Calculated properties

Calculations on B_C at the C core of the Lomer edge dislocation in SiC in #216 (Burgers vector 1/2⟨110⟩, line along ⟨110⟩, glide plane (001), core structure: 5/7 ring, one defect per 12.3 Å of line) with HSE06 on r²SCAN geometries (remark: the same calculation in r2SCAN missed its lab check in Si; the crystal between the cell's cores is strongly sheared) yield a binding energy to the dislocation (positive = attractive) for a mid-gap Fermi level, charge state 0 at the core and -1 in the bulk of 1.09 eV, a dislocation binding energy of the defect with charge +1, positive if attractive of 2.19 eV, a dislocation binding energy of the defect with charge 0, positive if attractive of 1.53 eV and a dislocation binding energy of the defect with charge -1, positive if attractive of 1.04 eV.
Calculations on hafnium interstitial at the 30° Shockley partial in Si in #227 (Burgers vector 1/6⟨112⟩, line along ⟨110⟩, glide plane (111), core structure: glide set, with its core atoms paired along the line, one defect per 15.4 Å of line) with dielectric-dependent r²SCAN hybrid on r²SCAN geometries (remark: the same calculation in r2SCAN missed its lab check) yield a dislocation binding energy of the defect with charge +1, positive if attractive of 0.59 eV.
With r²SCAN, we obtain for Ni_Ga at the Ga core of the vacancy-type Frank partial dislocation in GaAs in #216 (Burgers vector 1/3⟨111⟩, line along ⟨110⟩, fault plane (111), lowest core structure found, one defect per 16.0 Å of line) (remark: this method missed its lab check in Si) a binding energy to the dislocation (positive = attractive) for a mid-gap Fermi level, charge state 0 at the core and -1 in the bulk of 0.62 eV, a dislocation binding energy of the defect with charge 0, positive if attractive of 0.81 eV and a dislocation binding energy of the defect with charge -1, positive if attractive of 0.75 eV.